DFT results

Crystal  Symmetry  Functional  Remark  ΔE_mix vs. I4/mmm CaMg2CdSe4 and I4/mmm CaMg2CdTe4 [meV atom⁻¹]
orthorhombic CaMg2CdTe3Se  Immm  GGA-PBEsol  doubtful: the cell and its end members may not have kept one structure  10.76